Computed values

crystal & space group & system & theory & result \\
\hline
Al$_{2}$GeTi & I4/mmm, no. 139 & (001)-oriented surface & r2SCAN meta-GGA & γ$_{surf}$ 1.1 J/m2 \\
Ni$_{4}$O$_{8}$Zn & R$\bar{3}$m, no. 166 & (0001)-oriented surface & r2SCAN meta-GGA & work function φ 4.7 eV \\
CuSc2Hf2N5 & R-3m & (01-18) surface & r2SCAN meta-GGA & γ$_{surf}$ 1.4 J/m2 \\
ReB4 & P63/mmc & - & r2SCAN meta-GGA & shear modulus μ 241 GPa; Young's modulus 579 GPa \\
CdMgO$_{2}$ & Pna2$_{1}$, no. 33 & - & the study of doping limits (r2SCAN, against HSE06's band edges) & p-type doping limit relative to the valence band maximum 0.49 eV; n-type doping limit (E$_{CBM}$ − E$_{F}$) -1.66 eV \\
Ba$_{7}$Bi$_{8}$Cl$_{40}$Te & P2, no. 3 & - & HSEsol & magnetization M 0.0 μ_B/atom \\
Cu$_{7}$In$_{3}$Pd$_{8}$ & Cmmm, no. 65 & (010)-oriented surface & r2SCAN+rVV10 & γ$_{surf}$ 1.8 J/m2 \\
MgSe$_{2}$TeZn$_{2}$ & P2$_{1}$, no. 4 & - & r2SCAN+rVV10 & volume 26 A^3/atom \\
Nb2Si3As & Cmcm & - & r2SCAN meta-GGA & formation energy from the elements -0.5 eV/atom \\
Nb10ZnAl4 & P42/mnm & (001) surface & r2SCAN meta-GGA & γ$_{surf}$ 2.3 J/m2 \\
NbRe$_{4}$Ta$_{3}$ & I4/mmm, no. 139 & (100)-oriented surface & r2SCAN meta-GGA & work function φ 4.8 eV \\
TaRu7 & P-6m2 & neutral Ru vacancy, Ru-rich & r2SCAN meta-GGA & E$_{form}$ 2.5 eV \\